Computed values

Compound & Space group & Case & Theory & Remark & ⁹¹Zr Fermi contact term A$_{iso}$ [MHz] \\
\hline
monoclinic ZrO2 & P21/c & Ga on Zr's site next to a vacancy of O, charge -2, spin 1/2, on the O site with 3 Zr at a mean 2.09 Å, about C1 symmetry, nucleus: Zr with 6 O at 2.11 to 2.26 Å, with the most spin & HSE06 & hardly checked against measurements for such a metal; much of the isotropic part may be the PAW potential's error; the isotropic part is numerically unsure by about 3 MHz; the orbital term is left out, and may be large; the isotropic part lacks core polarization & 69.1 \\